First-principles data

trigonal InScAlN3 in P3m1 by PBE → total (electronic + ionic) dielectric constant 37.8
tetragonal Cu3Cl2Br in I4/mmm by GFN1-xTB (tight binding) → lowest optical-branch frequency at the BZ center (negative for an imaginary mode) 53.93 cm-1
cubic Hg4Ni in Im-3m, under 6 GPa pressure by LDA (remark: without LO-TO splitting) → highest-frequency Γ mode without LO–TO splitting 268 cm-1
orthorhombic ordered PbTi0.5Hf0.5O3 in Amm2 by revPBE → calculated band gap 2.30 eV
PdNiAg2 in Pmmm, spins alternating (001) planes by PBEsol → largest local spin magnetic moment μ_spin 0.322 μ_B
monoclinic Pb5Ge3O8 in Cm, under biaxial strain of -1% in the (010) plane by rev-vdW-DF2 → lattice parameter along the a axis 4.941 Å, lattice parameter b 4.896 Å, c 23.09 Å, mass density 8.216 g cm⁻³, average distance from each atom to its closest neighbor 2.108 Å, minimum distance from Ge to its nearest neighbors 1.894 Å
tetragonal NiRuFe2 in P4/mmm by PET-OMat-S (machine-learned potential) (remark: not the ground state; without LO-TO splitting) → highest-frequency Γ mode without LO–TO splitting 246 cm-1
trigonal Sn3SrBa2O9 in P-3m1 by rigid-ion Morse (force field) → Voigt–Reuss–Hill shear modulus 91.88 GPa, isotropic Young's modulus in the Voigt–Reuss–Hill (VRH) scheme 230.0 GPa, elastic tensor component C11 278.8 GPa, elastic tensor component C12 93.22 GPa, elastic tensor component C13 91.16 GPa, elastic tensor component C33 279.3 GPa